First-principles data

Compound	Symmetry	Method	Thallium 6s occupation number per atom	Centre of gravity of the occupied Tl 6s states with respect to the Fermi energy [eV]	Thallium 6p occupation number per atom	Silver 4d occupation number per atom	Centre of gravity of the occupied Ag 4d states with respect to the Fermi energy [eV]	Palladium 4d occupation number per atom
TlAgPdBr5	C2/c	r2SCAN+rVV10	2.0	-4.00	0.8	9.8	-2.90	8.7